Within PBEsol, a neutral fluorine monovacancy (site 2 of 2) in VBaKF$_{6}$ (P3m1, trigonal) (27-atom simulation cell) is found to have a net spin moment of the cell of 7 μB and a largest spin moment on one atom of 1.853 μB.
The point defect V_Al⁰ in Al1 C1 Sm3 (Pm3̄m, #221) (40-atom cell) was studied in r²SCAN (remark: doubtful), where its net spin moment of the cell equals 134.4 μB.
GaIn$_{4}$P$_{3}$Sb$_{2}$ (Imm2, orthorhombic) was studied in PBEsol (remark: doubtful: it relaxed to a cell whose proportions differ from the given one's by over 8%), where its volume equals 28 Å³ per atom.
Al$_{2}$PdFe$_{2}$B$_{2}$ (Cmmm, orthorhombic) was studied in HISS, where its density of states within about 0.2 eV of the Fermi level equals 0.137 states/eV per atom, its spin polarisation near the Fermi level equals 2.68 % and its largest spin moment on one atom equals 2.169 μB.